rev-vdW-DF2 run on Mo(CH3C(O)CHC(CH2)O)(acac) adsorbed on Mo(111), acac: acetylacetonate (remark: this method missed its lab check) finished: formation energy taking Mo(s), CH₄(g), H₂O(g) and H₂(g) as the reference states = 5.28 eV
RPBE//rev-vdW-DF2 run on SiH₂CH₃ adsorbate on the silicon-terminated (101̄2) face of TaSi₂ already covered by 11.8 additional silicon atoms per square nanometer, 1.53 nm² cell (remark: the same calculation in rev-vdW-DF2 missed its lab check on clean surfaces) finished: E_f [CH₄(g)/SiH₄(g)/H₂(g) reference] = -0.17 eV, ΔE_ads relative to the clean surface (positive = weaker adsorption) = -0.13 eV
optB88-vdW//rev-vdW-DF2 run on HfH(NH₂)* on Hf/N-terminated HfN(100) (remark: the same calculation in rev-vdW-DF2 missed its lab check) finished: formation energy using bulk hafnium and the gas-phase NH₃ molecule as references = -1.42 eV
HISS run on oxygen vacancy near the a-La₂O₃/a-SiO₂ interface, 0.1 Å into the amorphous SiO2 from interface 2, at a site bonded to 2 La + 1 Si, Fermi level at the VBM of amorphous La2O3, against O2 molecules (remark: one site in one model; a nearby site is lower; a lower state of another sort isn't counted; includes a wider rearrangement of the stack; not converged with the cell's size; not checked against measurements) finished: E_form(q = +2) = -1.83 eV
HISS run on interstitial O near the a-Al₂O₃/a-In₃GaZn₂O₈ interface, 2.3 Å into the amorphous Al2O3 from interface 1, bonded to 2 O at charge +2, bonded to 1 Al + 1 In + 1 Zn at charge -2, Fermi level at the VBM of amorphous In3GaZn2O8, against O2 molecules (remark: one site in one model; not converged with the cell's size; its depth differs with its charge; not checked against measurements) finished: E_form(q = +2) = -1.07 eV
DFT-r2SCAN run on F occupying the oxygen site in underdense a-InGaZnO₄ (ρ = 5.24 g cm⁻³), at an O site originally bonded to Ga at 1.87 Å, In at 2.11 Å, In at 2.15 Å, Fermi level at the conduction band minimum, against ½F2 and ½O2 (remark: a learned potential made the glass; not checked against measurements; one site in one model; it settled at another place or with other bonds) finished: E_form, charge state +1 = -0.87 eV
HISS run on N substituting for O near the interface of Al₂O₃ on GaN(0001), 2.7 Å into the amorphous Al2O3 from interface 1, the Ga face, (0001), of GaN against Al2O3, at a site bonded to 3 Al, Fermi level at the VBM of GaN, against N2 molecules and O2 molecules (remark: one site in one model; includes a wider rearrangement of the stack; not converged with the cell's size; not checked against measurements) finished: E_form(q = +1) = 4.52 eV
DFT-HSE06 run on silicon substituting for aluminum near the interface of amorphous Al₂O₃ on amorphous InGaZn₄O₇, 2.0 Å into the amorphous Al2O3 from interface 1, at a site bonded to 4 O, Fermi level at the VBM of amorphous InGaZn4O7, against Si and fcc Al (remark: one site in one model; not converged with the cell's size; a hybrid's energy for a metal is a doubtful reference; not checked against measurements) finished: E_form(q = +1) = -1.73 eV